Crystal & Symmetry & Method & Energy of mixing from LiIn2BiSe2 and LiIn2BiS2 in the I-4m2 structure [meV/atom] \\
\hline
LiIn2BiSeS & Imm2 & HSE06 & 1.906 \\